{"formula": "hydroxylated monoclinic HfO2(001), with 7.6 bridging OH per nm²", "case": "C atom (bonded to H, 2 C and Hf) of intact adsorbed HfCp(NMe2)3, coverage 0.95 per nm²", "xc": "r2SCAN ΔSCF on r2SCAN+rVV10 geometries", "remark": "not checked against measurements; partly dissociated, with a bond stretched by over 18%; at best metastable, as a reacted form is lower", "C 1s ΔBE relative to C bound to H, 2 C and Hf in gaseous CpHf[N(CH3)2]3 [eV]": -1.34, "initial-state part of the C 1s shift (relative to C bonded to H, 2 C and Hf in gaseous HfCp(NMe2)3) [eV]": -0.22, "screening (final-state) part of the C 1s binding-energy shift vs. C bonded to H, 2 C and Hf in gas-phase cyclopentadienyltris(dimethylamido)hafnium [eV]": -1.12}